Q: What does PBEsol ΔSCF on r2SCAN+rVV10 geometries give for a C atom (in a molecule with no bond to the surface; bonded to O and 2 C; one of 2 alike) of intact adsorbed hexafluoroacetylacetone (enol) on α-cristobalite SiO$_{2}$(101) slab with single (Q3) silanols at a coverage of 4.9 nm⁻² (at a coverage of 0.61/nm²) (remark: not checked against measurements; less sure, as electrons probably drifted into a level that the hole pulls down)?
A: The core-level C 1s binding-energy shift (relative to C bonded to O and 2 C in gaseous Hhfac, a mean over 2 such atoms) is -0.20 eV.

Q: What does RPBE ΔSCF on r2SCAN+rVV10 geometries give for a C atom (in C11H10Co2O5; bonded to O and Co, and to 3 Mo of the surface; one of 4 alike) of the adsorbed product of the step CCTBA → CO* + C11H10Co2O5* (CCTBA dissociates at its Co-C bond) on clean Mo(110) (at a coverage of 0.89/nm²) (remark: not checked against measurements; the product may have lower forms)?
A: The core-level C 1s binding-energy shift (relative to C bonded to O and Co in gaseous CCTBA, a mean over 6 such atoms, after adding the adsorbate-free surface's work function) is -3.76 eV.